DFT results

Task: estimate the MACE-MPA-0 (machine-learned potential) result for Ti4GaSn [P-3m1] (2 + 2 superlattice).
Answer: heat of formation -0.4 eV/atom

Q: What does PET-OMAD-S (machine-learned potential) give for A15 Ta<sub>3</sub>Sn?
A: The heat of formation is -0.1 eV/atom.

Q: What does PET-OMAD-S (machine-learned potential) give for Al<sub>3</sub>Ga<sub>3</sub>Sb<sub>2</sub>As<sub>4</sub> [Pc, no. 7] (superlattice with 2/2 periodicity)?
A: The heat of formation is -0.3 eV/atom.

Task: estimate the SevenNet-0 (machine-learned potential) result for Cu<sub>2</sub>CoSn [Cmcm, no. 63].
Answer: heat of formation 0.0 eV/atom

Q: What does r2SCAN give for ordered LaBr<sub>1.5</sub>Cl<sub>1.5</sub> [P-6, no. 174] (superlattice with 3/3 periodicity)?
A: The heat of formation is -2.6 eV/atom.

Q: What does PET-OMat-S (machine-learned potential) give for Zr<sub>2</sub>NiPtGe<sub>2</sub> [P-4m2, no. 115] (superlattice with 3/3 periodicity)?
A: The heat of formation is -0.9 eV/atom.

Q: What does PBEsol give for SnPbSeTe [P4/mmm]?
A: The heat of formation is -0.4 eV/atom.

Q: What does PBE give for HfTiTa<sub>2</sub>Nb<sub>2</sub>C<sub>6</sub> [P3m1, no. 156] (superlattice with 2/2 periodicity) (remark: doubtful: it includes the strain energy of another functional's geometry)?
A: The heat of formation is -0.8 eV/atom.

Q: What does PBE+D3(BJ) give for KTlOSe [Pmm2, no. 25]?
A: The heat of formation is -0.7 eV/atom.

Q: What does PBE+D3(BJ) give for a sheet of GaTe?
A: The heat of formation is -0.2 eV/atom.

Q: What does PET-OMat-S (machine-learned potential) give for Ni<sub>2</sub>PtSi [Pmm2, no. 25]?
A: The heat of formation is -0.3 eV/atom.

Task: estimate the r2SCAN+D3(BJ) result for a 2D sheet of Bi<sub>2</sub>Te<sub>2</sub>S.
Answer: heat of formation -0.3 eV/atom

Task: estimate the rSCAN result for PdNiSTe [P3m1] (remark: doubtful: it includes the strain energy of another functional's geometry).
Answer: heat of formation -0.2 eV/atom

Q: What does PBE+rVV10L give for a 2D sheet of TaS<sub>2</sub> (remark: doubtful: it includes the strain energy of another functional's geometry)?
A: The heat of formation is -1.1 eV/atom.

Task: estimate the LDA result for In<sub>3</sub>GaTeSeS<sub>2</sub> [P3m1, no. 156] (superlattice with 3/3 periodicity) (remark: doubtful: it includes the strain energy of another functional's geometry).
Answer: heat of formation -0.5 eV/atom

Task: estimate the PBEsol result for MoNi3 [Pmmn] (remark: doubtful: it includes the strain energy of another functional's geometry).
Answer: heat of formation -0.1 eV/atom